When a vacancy of Ti in anatase TiO2 (I41/amd) (net spin 2 μB at charge 0 and 1 μB at charge -1, in a metastable form at charge -1) is calculated with DD-r²SCAN + one-dimensional multiphonon theory with HSE06 coupling (remark: one charge is never the lowest (negative U); the host also self-traps holes; from an extrapolated curve; other routes probably dominate; such values missed their lab check badly, and real capture can be far faster), the σ_p (direct multiphonon, 300 K, q = -1) is 5.2e-17 cm². When the reaction AlCl3(CH3CN)2* + 3 H* (on O) → Al vacancy holding 3 H + AlCl3(CH3CN)2(g) at a top Al atom (originally bonded to 3 O) on α-Al2O3 (0001), clean surface (lateral cell area of 1.37 nm²) is calculated with ωB97M-V//r²SCAN+rVV10 (remark: not checked against measurements; a state may be metastable; crowded by its periodic images), the etch product desorption energy is 3.11 eV.